Calculated properties

In diffusion along the coincidence interface of Ir(111) with Ti-terminated TiN(111), matched at 16:13 surface cells, rotated by 13.9°, TiN strained by 0.8% and 0.8% | RPBE (remark: the same calculation in r2SCAN missed its lab check; an idealized interface; metastable, as the host can rebuild around the defect) | segregation energy from the Ir lattice interior, most stable bulk site as reference (negative = stable segregation): -0.39 eV
defect complex of Al_In and F near the interface of amorphous HfO2 on amorphous In2O3, in the amorphous In2O3, 6.7 Å away from interface 1 | TASK (remark: one site in one model; the glass itself may hold the carrier; includes a wider rearrangement of the stack; involves a charge at which the stack's own anions bond to each other; the same calculation in HSE06 missed its lab check) | +2/+1 trap level above the valence band edge of amorphous In2O3: 0.63 eV | +1/-1 trap level above the valence band edge of amorphous In2O3: 0.79 eV
gaseous MnCp(CO)(SMe2)⁻, quartet, in loosely held pieces, anion of: carbonyl(cyclopentadienyl)(dimethyl sulfide)manganese | ωB97M-V//ωB97X-D3(BJ) (remark: a ground state's spin is unsure; spin-contaminated) | E_elec(S = 1/2) − E_elec(S = 3/2): 0.29 eV
Ni(tmeda)(C2H4)Cl adsorbed on Al-terminated NiAl(100), tmeda: tetramethylethylenediamine | rev-vdW-DF2 (remark: a bond is so stretched that an adsorbate may be little more than its pieces; some starts fell apart, so it may be short-lived) | net atoms-in-molecules (AIM) charge of the adsorbate: -2.00 e | work-function difference between the surface with and without the adsorbate, one adsorbate per 1.49 nm²: -1.12 eV | highest-frequency harmonic mode of the adsorbate: 3054 cm⁻¹
hexagonal osmium in No. 194, C diffusing interstitially, fastest direction: [001], at 1 bar CH4 and 1 bar H2, dilute limit, compound formation neglected | r2SCAN + harmonic transition-state theory (remark: this method missed its lab check on diffusivities) | log₁₀ of the permeability Φ (atoms m⁻¹ s⁻¹) at 100 °C: -47.1 | log₁₀ of the permeability Φ (atoms m⁻¹ s⁻¹) at 400 °C: -13.8 | log₁₀ of the permeability Φ (atoms m⁻¹ s⁻¹) at 800 °C: 1.9
cubic silicon carbide in No. 216, H_i at the 30° C-core Shockley partial, Burgers vector 1/6⟨112⟩, line along ⟨110⟩, glide plane (111), core structure: glide set, with its core atoms paired along the line, one defect per 12.3 Å of line | dielectric-dependent r2SCAN hybrid on r2SCAN geometries (remark: the same calculation in r2SCAN missed its lab check in Si; the core shifts or is rebuilt, so it depends on the defects' spacing) | binding energy to the dislocation (positive = attractive) for a mid-gap Fermi level, charge state 0 at the core and +1 in the bulk: 2.34 eV
BCl3 adsorbed on amorphous Ta2O5 with 4.7 OH per nm², coverage 0.79 per nm², intact | r2SCAN+rVV10 (remark: one small patch, and a learned potential made the glass; the surface is metastable, as it has a lower form) | shortest bond from adsorbate B to surface O: 1.47 Å | shortest donor-H-to-acceptor distance in O-H···Cl hydrogen bonds from the surface: 2.10 Å | largest change in B–Cl bond distance upon adsorption: 0.183 Å
WCl5 adsorbed on fluorinated monoclinic ZrO2(-111), with 18.0 F per nm², coverage 0.75 per nm², intact | r2SCAN+rVV10 (remark: the surface is metastable, as it has a lower form; a bond of the surface opens) | shortest bond from adsorbate Cl to surface Zr: 2.65 Å | shortest bond from adsorbate W to surface F: 2.17 Å | largest change in W–Cl bond distance upon adsorption: 0.222 Å
thermal ALD of MoSi2 on Mo/Si-terminated tetragonal MoSi2(110) from MoI4, then Si2H6, doses: 10 Pa for 2 s then 100 Pa for 10 s, with 5 s purges | a mean-field microkinetic model on rev-vdW-DF2 (worse than guessing on published processes) (remark: this model missed its lab check; growth from the precursor alone may be false; some by-products' volatility is assumed; no growth of MoSi2; that may be false, as this functional puts deposition too far uphill) | net growth per cycle (GPC) of Mo at 100 °C: 0.00 atoms/nm² | net growth per cycle (GPC) of Si at 100 °C: 0.00 atoms/nm² | net growth per cycle (GPC) of Mo at 200 °C: 0.00 atoms/nm² | net growth per cycle (GPC) of Si at 200 °C: 0.00 atoms/nm² | net growth per cycle (GPC) of Mo at 300 °C: 0.0071 atoms/nm² | net growth per cycle (GPC) of Si at 300 °C: 0.014 atoms/nm²
isolated Pd adatom at the B-type step (triangular microfacet) on Cu(111) | transition-state theory on r2SCAN+rVV10 (remark: this method missed its lab check on barriers; the prefactor is assumed, and may be tenfold off) | push-out rate per path for descending the step at 25 °C: 3.9e+10 s⁻¹ | push-out rate per path for descending the step at 100 °C: 8.4e+10 s⁻¹
α-quartz silica in No. 154, Mg on the Si site neighboring a Cu interstitial defect (Mg(Si)–Cu(i)), charge +2, spin 3/2, about C1 symmetry, nucleus: Cu with 3 O at 1.85 to 1.94 Å, part of the defect, 3.95 Å from the atom with the most spin | r2SCAN on HSE06 geometries (remark: transition-metal guests' couplings missed their lab check; much of the isotropic part may be the PAW potential's error; the orbital term is left out, and may be large) | isotropic hyperfine coupling constant a_iso for ⁶³Cu: -48.6 MHz
gas-phase reaction Nb((CH3)3CN)(N(CH3)2)3 → NbH((CH3)3CN)(N(CH3)2)2 + CH3NCH2 | transition-state theory on CCSD(T)//PBE0-D3(BJ) with Lindemann falloff (remark: the same calculation in ωB97M-V missed its lab check on main-group rates; the saddle lies below the separated products) | log10 of the rate coefficient in s⁻¹ at 300 °C with N2 as bath gas at 100 Pa: -2.8